Sr2MnPd4Ge3 in P-4m2 by r²SCAN => electron occupation of the 3d subshell per manganese atom 5.5, manganese 3d band centre (filled states only, Fermi level at zero) -3.50 eV, electron occupation of the 4d subshell per palladium atom 9.4, palladium 4d band centre (filled states only, Fermi level at zero) -3.52 eV, electron occupation of the 4s subshell per germanium atom 1.6, germanium 4s band centre (filled states only, Fermi level at zero) -8.77 eV
AgSnSbSe3 in P21/m by r2SCAN+rVV10 => K0 29 GPa
CaPuV2O8 in I-4m2 by r²SCAN => cell volume per atom 13.6 Å³ per atom
Zr12ZnIn3 in P4/mmm by r²SCAN => small-sphere absorption in water over the 400–700 nm range 15 μm²/μm³, small-sphere absorption in water over the 700–1350 nm range 4.3 μm²/μm³